Simulation summary

Q: What does r2SCAN ΔSCF on r2SCAN+rVV10 geometries give for a C atom (in C4H11OSi; bonded to 3 H and Si; one of 2 alike) of the adsorbed product of the step O-H* + SiMe3(OEt) → O-SiMe2(OEt)* + CH4 on amorphous SiO2 with 4.1 OH per nm² (coverage 0.69 per nm²) (remark: not checked against measurements; one small patch, and a learned potential made the glass; the surface is metastable, as it has a lower form; the product may have lower forms)?
A: The core-level C 1s binding-energy shift (relative to C bonded to 3 H and Si in gaseous SiMe3(OEt)) is 0.06 eV, the initial-state part of the C 1s shift (relative to C bonded to 3 H and Si in gaseous SiMe3(OEt)) is 0.62 eV and the final-state (screening) part of the C 1s shift (relative to C bonded to 3 H and Si in gaseous SiMe3(OEt)) is -0.56 eV.

Task: estimate the PBEsol ΔSCF on r2SCAN+rVV10 geometries result for a C atom (bonded to H, O and C) of intact adsorbed MeCHO on Ru(0001), with a quarter layer of O in hcp hollows (2×2) (coverage 0.99 per nm²) (remark: not checked against measurements).
Answer: core-level C 1s binding-energy shift (relative to C bonded to H, O and C in gaseous MeCHO, after adding the adsorbate-free surface's work function) -3.19 eV

Task: estimate the PBEsol ΔSCF on r2SCAN+rVV10 geometries result for a C atom (bonded to H, 2 C and Mg; one of 5 alike) of intact adsorbed MgCp2 on hydroxylated (-111) surface of monoclinic HfO2 with 2.3 terminal and 2.3 bridging OH groups per nm² (areal coverage of 0.76 per square nanometer) (remark: not checked against measurements; partly dissociated, with a bond stretched by over 18%).
Answer: chemical shift of the C 1s binding energy against C with H, 2 C and Mg neighbours in magnesocene vapour -1.49 eV

Task: estimate the r2SCAN ΔSCF on r2SCAN+rVV10 geometries result for a C atom (bonded to 3 H and Si; one of 3 alike) of intact adsorbed SiMe3Cl on pristine Mo(110) (areal coverage of 0.89 per square nanometer) (remark: not checked against measurements; at best metastable, as a reacted form is lower).
Answer: vacuum-referenced C 1s binding-energy shift (work function of the adsorbate-free surface added) vs. C bonded to 3 H and Si in gas-phase trimethylsilyl chloride -1.05 eV, initial-state part of the C 1s shift (relative to C bonded to 3 H and Si in gaseous SiMe3Cl, after adding the adsorbate-free surface's work function) 1.19 eV and final-state (screening) part of the C 1s shift (relative to C bonded to 3 H and Si in gaseous SiMe3Cl, after adding the adsorbate-free surface's work function) -2.24 eV